DFT results

| Crystal | Symmetry | System | Method | Remark | Fermi contact hyperfine constant of ⁷⁵As [MHz] | Axial hyperfine interaction parameter b for ⁷⁵As (where A∥ = a + 2b) [MHz] |
|---|---|---|---|---|---|---|
| zinc-blende GaAs | F-43m | vanadium (V, which isn't a vacancy) on Ga's site, charge -1, spin 3/2, about C3v symmetry, nucleus: As with 3 Ga at 2.42 to 2.44 Å and 1 V at 2.51 Å, 2.51 Å from the atom with the most spin, mean of 3 alike | DD-PBE0 on HSE06 geometries | the isotropic part lacks core polarization | -41.7 | -3.40 |